Simulation summary

Formula & Case & Functional & Remark & Result \\
\hline
tetragonal α-cristobalite SiO₂(101) slab covered by 2.4 OSi(CH3)3 and 2.4 OH per nm² & etch step (*O)Si(CH3)3 + HF(g) + HF(g) → *OH + HF(g) + SiF(CH3)3(g) (HF breaking the last Si-O back bond, with a second HF as the proton's relay), 1.63 nm² cell & ωB97M-V//r2SCAN+rVV10 & r2SCAN+rVV10 missed its lab check on barriers; a higher saddle may lie on the way & Ea from the adsorbed state 1.51 eV; transition state energy with respect to the separated reactants 0.29 eV; activation energy of the reverse reaction, measured from the adsorbed products 1.41 eV \\
Si(110) terminated by one H atom per outermost Si atom & reaction Si-H* + MoO2Cl2 → Si-MoO2Cl* + HCl (ligand exchange on a hydrogen-ended surface), 1.25 nm² cell & RPBE//r2SCAN+rVV10 & not checked against measurements & Ea from the adsorbed state 2.30 eV; ETS relative to separated reactants 2.51 eV; reverse reaction barrier relative to the adsorbed product state 1.25 eV; energetic span of the reaction path, desorption included (largest rise from any state to a later one) 2.51 eV \\